| crystal | space group | system | method | remark | result |
|---|---|---|---|---|---|
| germanium (100) surface (2×1) whose dimers each carry one hydrogen atom and one OH group, with all the groups on the same side of the row | - | surface O atom (bonded to H and Ge, and to In of the adsorbate; 0.3 Å above the adsorbate-free surface's top heavy atom) beside reacted InMe3 (split into C2H6In (on O) and CH3 (on Ge)), adsorption density 0.78 nm⁻² | PBEsol ΔSCF on r2SCAN+rVV10 geometries | its lab check passed, but had no case like this; other products may be lower | binding energy E_b of the oxygen 1s level with respect to the vacuum level of the surface without adsorbates (calibrated to one measured line) 536.76 eV |
| hydroxylated monoclinic HfO2(-111), with 2.3 terminal OH and 2.3 bridging OH per nm² | - | C atom (in C16H40N4Ta; bonded to 3 H and C; one of 9 alike) of reacted Ta(NtBu)(NEt2)3 (turned into C16H40N4Ta (with H from the slab, on O)), coverage 0.57 per nm² | r2SCAN ΔSCF on r2SCAN+rVV10 geometries | its lab check passed, but had no case like this; other products may be lower | binding energy E_b of the carbon 1s level with respect to the vacuum level of the surface without adsorbates (calibrated to one measured line) 289.84 eV |
| amorphous Ga2O3 | - | Ga atom (bonded to 5 O; 3.32 Å from the defect) at an O vacancy (charge 0; the missing O was bonded to 3 Ga; nearest metals Ga at 2.1 Å, Ga at 2.1 Å, Ga at 2.3 Å, Ga at 3.0 Å and Ga at 3.2 Å) | HSE06 on r2SCAN geometries | such values missed their lab check; a learned potential made the glass | ⁷¹Ga QCC (C_Q) 17.8 MHz |
| the first intermediate in the aqueous cleavage of the Si-Si bond of SiH2(OH)-SiH3 (a cluster model of silicon) by water (helped by NH3) | - | 3 further explicit waters, etchant at 1 mol/L, associative path; at this point: adduct | ωB97M-V/SMD//B3LYP-D4 | - | Si(central)–Si(leaving) Wiberg index 0.93; IAO net charge q(Si) of the central atom 0.88 e; leaving-silicon IAO charge 0.28 e |
| β-Si3N4(0001) with 6.0 F and 6.0 NH per nm² | - | etch step (*N)2SiF2 + COF2(g) → (*N)SiF3 + *N(COF) (COF2 breaking the Si-N back bond; once the site has reacted with 1 HF; the site also has a dative bond to *NH2), 1.50 nm² cell | rev-vdW-DF2//r2SCAN+rVV10 | r2SCAN+rVV10 missed its lab check on barriers | activation barrier relative to the adsorbed reactants 1.31 eV; barrier height relative to the separated reactants 1.09 eV; reverse barrier height 0.75 eV; overall energy barrier (largest rise from any state to a later one) 1.31 eV |
| a-Al2O3 (7.2 OH/nm²) | - | C atom (in a molecule with no bond to the surface; bonded to H, 2 C and Hf; one of 10 alike) of intact adsorbed HfCp2Me2, adsorption density 0.90 nm⁻² | HSE06 ΔSCF on r2SCAN+rVV10 geometries | not checked against measurements; one small patch, and a learned potential made the glass; the surface is metastable, as it has a lower form | core-level C 1s binding-energy shift (relative to C bonded to H, 2 C and Hf in gaseous HfCp2Me2) -0.87 eV |
| the first transition state in the aqueous cleavage of the Zn-O bond of Zn(OH)(H2O)2-OZn(OH)(H2O)2 (a cluster model of an oxide of In, Ga, Zn or Sn, such as IGZO or ITO) by H2PO4⁻ | - | 3 further explicit waters, etchant at 1 mol/L, a path on which the metal first binds the new group; at this point: Zn-O forms | ωB97M-V/SMD//B3LYP-D4 | - | Zn-O Wiberg bond order (bond to the leaving group) 0.17; WBI(Zn–O, forming) 0.03 |
| N dangling bond (backed by three Ga) near the interface of Al2SiO5 on GaN(0001) | - | 1.0 Å into the GaN from interface 2, the N face, (000-1), of GaN against Al2SiO5, total charge 0, reaction: N-H → bare N + H on a nearby anion | HISS + transition-state theory with a kT/h prefactor | one path at one site in one model; not checked against measurements | log10(k_forward [s⁻¹]), ZPE included, at 125 °C -11.1; log10(k_forward [s⁻¹]), ZPE included, at 400 °C -1.0 |
| amorphous In-Ga oxide (In:Ga = 1:2) | - | O atom (of a hydroxyl; neighbours Ga at 1.85 Å (which has 4 O), In at 2.15 Å (6 O); H at 0.974 Å; 0.97 Å from the defect) at interstitial H (charge +1; as a hydroxyl; nearest metals Ga at 2.4 Å, In at 2.6 Å, In at 2.7 Å, In at 3.0 Å and Ga at 3.1 Å) | r2SCAN ΔSCF | a learned potential made the glass; without the cell's charged background, about 0.2 eV higher per unit of positive charge | O 1s core-level binding energy shift relative to the O average in the defect-free film 1.79 eV |
| self-trapped holes (a peroxide at charge +2) in amorphous Ga-Zn oxide (Ga:Zn = 1:5) | - | on atoms near (within a few Å of) an O site of the highest valence state, which started with one Ga bond of 1.89 Å and Zn bonds of 2.02, 2.08 and 2.16 Å | r²SCAN | a learned potential made the glass; not checked against measurements, and a related check on crystals missed; a single hole may be bound too weakly; one site in one model; includes a lasting rearrangement of the glass; a lower form of another sort isn't counted; the holes would rather be in the valence band | donor ionization energy (1+/0) 1.98 eV; donor level (1+/0) above E_v -0.60 eV |
| silicon (Si) | No. 194 | hexagonal-diamond structure, in tension along [0001], other stresses relaxed | GGA-PBEsol | the same calculation in r2SCAN missed its lab check | ideal tensile strength (ITS, first local maximum in true stress) 20.4 GPa |
| F/AlN(0001) at θ = 0.75 F per surface Al | - | surface F atom (bonded to Al; level with the adsorbate-free surface's top heavy atom; one of 5 alike) beside intact adsorbed AlCl3, adsorption density 1.00 nm⁻² | HSE06 ΔSCF on r2SCAN+rVV10 geometries | its lab check passed, but had no case like this; the slab has an unscreened polarization field; partly dissociated, with a bond stretched by over 18%; the slab's own field lowers the top's lines by roughly 0.55 eV against the substrate's; at best metastable, as a reacted form is lower; a bond of the surface opens | binding energy E_b of the fluorine 1s level with respect to the vacuum level of the surface without adsorbates (calibrated to one measured line) 690.11 eV |
| reaction IrF6* → IrF5* + F* on Si-terminated IrSi(011) (axes b < a < c) precovered with 3.8 N(CH3)2 per nm² | - | slab area 1.57 × 10⁻¹⁴ cm² per cell | rev-vdW-DF2 | this method missed its lab check on clean surfaces' barriers; the layer rearranges into a higher form than its reference, and a lower one may exist | forward activation barrier from the adsorbed reactant 0.43 eV |
| hafnium silicate (HfSiO4) | No. 141 | vacancy–La complex (v_O–La_Hf), charge 0, spin 1/2, about Cs symmetry, nucleus: Hf with 7 O at 2.04 to 2.25 Å, 3.16 Å from the atom with the most spin | HSE | this charge is never the stable one; the isotropic part lacks core polarization | smallest-magnitude principal value of the ¹⁷⁷Hf hyperfine tensor -0.87 MHz; hafnium-177 hyperfine interaction tensor eigenvalue with the middle absolute value -6.77 MHz; hafnium-177 hyperfine interaction tensor eigenvalue farthest from zero -7.03 MHz |
| a-InGaZnO4 (6.9 OH/nm²) | - | C atom (bonded to 3 H and N; C-N 1.46 Å) of intact adsorbed ZrCp(NMe2)3, adsorption density 0.86 nm⁻² | PBEsol ΔSCF on r2SCAN+rVV10 geometries | not checked against measurements; one small patch, and a learned potential made the glass; the surface is metastable, as it has a lower form; at best metastable, as a reacted form is lower | C 1s XPS peak shift on the binding-energy scale, referenced to the C site bonded to 3 H and N in the gas-phase ZrCp(NMe2)3 precursor -1.35 eV |
| 5-fold site of α-AlF3(01-12) | - | ligand transfer F* + SiBr4 → Br* + SiFBr3, which hands Br to a top Al atom (originally bonded to 5 F), periodic surface cell, 1.92 nm² in area | r2SCAN+rVV10 | this method missed its lab check on barriers | activation barrier relative to the adsorbed state 0.24 eV; TS energy relative to separated reactants -0.51 eV; reverse barrier (from the adsorbed state) 0.18 eV |
| tantalum nitride (TaN) | No. 187 | I interstitial (I_i), lowest-energy site, kick-out configuration with I on the N site, I coordinated by 4 N and 6 Ta, host N displaced from lattice sites, I from HI releasing H2 | RPBE on rescaled r2SCAN geometries | not checked against measurements; the small cell strains the interstitial, raising its energy | solution energy without ZPE correction 15.44 eV; zero-point-corrected dissolution energy (zero-point term from r²SCAN) 15.49 eV |
| Al(hfac)Cl adsorbed on Al/Cu-terminated η2-CuAl(001) (axes b < c < a) | - | hfac: hexafluoroacetylacetonate | r2SCAN+rVV10//rev-vdW-DF2 | the same calculation in rev-vdW-DF2 missed its lab check | formation energy relative to Al(s), HCl(g), H2O(g), CH4(g), HF(g) and H2(g) 4.58 eV |
| α-cristobalite SiO2(101) with 4.9 single Si-OH groups per nm² | - | reaction O-Ni(acac)* + H2S → O-Ni(SH)* + Hacac (co-reactant's ligand exchange; following O-H* + Ni(acac)2 → O-Ni(acac)* + Hacac; the grafted Ni is bonded to one O and one OH of the surface), slab model with a 1.63 nm² lateral cell | transition-state theory on ωB97M-V//r2SCAN+rVV10 | r2SCAN+rVV10 missed its lab check on barriers; the products lie above the transition state | decadic logarithm of the rate per available site in 1/s, from the gas phase over the barrier, at 1 Torr and 100 °C 0.5; decadic logarithm of the rate per available site in 1/s, from the gas phase over the barrier, at 1 Torr and 200 °C 0.8; decadic logarithm of the rate per available site in 1/s, from the gas phase over the barrier, at 1 Torr and 300 °C 1.0; decadic logarithm of the rate per available site in 1/s, from the gas phase over the barrier, at 1 Torr and 400 °C 1.2; log10 of the surface reaction rate constant in s⁻¹, starting from the adsorbed state, at 100 °C 4.6; log10 of the surface reaction rate constant in s⁻¹, starting from the adsorbed state, at 200 °C 6.3 |
| the gas-phase dissociative electron attachment e⁻ + NiH(iPr-amd) → Ni(iPr-amd)⁻ (rearranged) + H | - | iPr-amd: N,N'-diisopropylacetamidinato | PBE0-D3(BJ)//ωB97X-D3(BJ) | not checked against measurements; lacks the spin-orbit correction | thermochemical onset at 0 K 2.11 eV |
| Ti-substituted Zn2SnO4 (P4122) (3.12% Zn-site substitution, [Ti] = 7.7×10²⁰ cm⁻³) | - | neutral impurity under periodic boundary conditions, site surrounded by 6 O, cell held at the undoped r2SCAN lattice, without spin-orbit coupling | TASK on r2SCAN geometries | not checked against measurements | supercell magnetic moment per dopant atom 1 μB; Ti magnetic moment 0.92 μB; mag. moment on the atoms bonded to Ti -0.10 μB |
| amorphous oxide of Ga and Zn in the atomic ratio 1:1 | - | Zn atom (bonded to 5 O at 1.98 to 2.23 Å), melt-quench model no. 3, without defects | r²SCAN | such values missed their lab check; a learned potential made the glass; the sign means little, as η is near 1 | nuclear quadrupole coupling constant C_Q of ⁶⁷Zn -9.5 MHz; asymmetry η_Q of the quadrupole coupling tensor 0.92 |
| hydroxyl-terminated wurtzite ZnO(0001) with bridging OH at a surface density of 5.6 nm⁻² | - | Si atom (in H8NSi3; bonded to 4 H and N) of reacted trisilylamine (split into H8NSi3 (on O and Zn) and H (on Zn)), adsorption density 0.92 nm⁻² | r2SCAN on r2SCAN+rVV10 geometries | the slab has an unscreened polarization field; other products may be lower | Bader charge on Si in the ground state 2.71 e; Bader charge of Si with the core hole (hole charge included) 1.92 e; increase in the adsorbate's Bader electron population with the core hole (an overestimate of the charge transfer) 0.28 |
| the aqueous cleavage of the Si-N bond of Si(CH3)(NH2)2-NHSiH3 (a cluster model of SiCN) by H2PO4⁻ | - | 3 further explicit waters, etchant at 1 mol/L, associative path | PBE0-D3(BJ)/SMD//B3LYP-D4 | this method missed its lab check; the change with temperature is unreliable; probably overstates the barrier, as another protonated group would leave first; ωB97M-V's Si-N barriers are far below those from measured etch rates | base-10 logarithm of the per-bond Eyring rate in s⁻¹ at 80 °C and an etchant concentration of 1 mol L⁻¹ 7.1; base-10 logarithm of the per-bond Eyring rate in s⁻¹ at 160 °C and an etchant concentration of 1 mol L⁻¹ 6.3 |